Within r2SCAN meta-GGA, interstitial Ta at the perfect screw dislocation in Si in Fd-3m, cubic (Burgers vector 1/2⟨110⟩, line along ⟨110⟩, core structure: glide set, reconstructed with a double period, one defect per 15.4 Å of line) is found to have a distance between Ta and its closest neighboring atom at the core, charge 0 of 2.46 Å, a net atomic charge of Ta at the dislocation core from Löwdin population analysis, charge state 0 of 0.33 e, a local magnetic moment of Ta at the dislocation core, charge state 0 (Hirshfeld partitioning) of 0.39 Bohr magnetons, a distance r from the core center, most stable site, charge state 0 of 1.8 Å and an excess Voronoi volume of its most stable site in the clean dislocation core, for charge state 0 of 1.9 %.
Within r2SCAN meta-GGA, an additional tantalum atom in the amorphous Al2O3 matrix (charge +1, mean over cells' lowest sites) (remark: this method missed its lab check; a learned potential made the glass) is found to have a nearest-neighbor distance of Ta of 2.01 Å.